At the r2SCAN meta-GGA level, a Zn atom (with a share of the trapped electrons; neighbours O at 1.97, 2.03 and 2.18 Å; nearest metal Ga at 2.44 Å; 1.89 Å from the defect) at an O vacancy holding one H (charge -1; as H on metal; the missing O was bonded to 1 In, 1 Ga and 2 Zn; nearest metals Ga at 1.7 Å, Zn at 1.9 Å, In at 2.4 Å, Zn at 2.5 Å and Ga at 3.5 Å) in a-InGaZnO4 (cooling rate 3 K/ps) (remark: not checked against measurements; a learned potential made the glass; it may ionize in a larger cell; metals trap two of the electrons, and in HSE06 such forms are almost never as stable as charge +1; without the cell's charged background, about 0.2 eV higher per unit of positive charge; with the core hole its sign may differ) shows an initial-state ΔBE(Zn 1s) vs. the Zn mean in the defect-free film of 0.18 eV and a Zn 1s binding energy shift in the initial-state approximation, relative to the same atom without the defect of 0.19 eV.
At the DFT (PBEsol) level, the band of the bend of CH bonded to two C and Hf (mixed with the C-C stretch of CH bonded to two C and Hf; the 3rd highest in wavenumber of 6 such; 2 modes per cell) at the reacting site after the step O-Hf(C5H5)(NMe2)2* → O-HfH(C5H5)(NMe2)* + MeN=CH2 (earlier: HfCp(NMe2)3 binds at O-H and loses NMe2 as HNMe2) on α-cristobalite SiO2(101) with 4.9 single silanols per nm² (1.6 nm² cell) (remark: not checked against measurements; the product may have lower forms) shows an absolute IR intensity A per cell (E-field perpendicular to the surface) of 14 km/mol.